First-principles data

HSE06 on r²SCAN geometries predicts that a Zn atom (bonded to 4 O at 1.91 to 2.18 Å) in InGaZnO4 (amorphous, low density, 4.75 g/cm³) (non-defective cell, melt-quench realization 7) (remark: such values missed their lab check; a learned potential made the glass) has a quadrupole coupling C_Q of ⁶⁷Zn of 26.7 MHz.